DFT results

* amorphous ternary oxide containing gallium and zinc in a mole ratio of 1 to 5, metal atom (of those within 4 Å) whose 1s level changes most at an O vacancy (charge +2): LAK ΔSCF on r²SCAN geometries (remark: not checked against measurements; a learned potential made the glass; some sites include a lasting rearrangement of the glass) scatter (1σ) of the core-level Ga 2p binding-energy shift (over 4 sites where that is Ga) 0.29 eV, scatter (1σ) of the core-level Zn 2p binding-energy shift (over 25 sites where that is Zn) 0.40 eV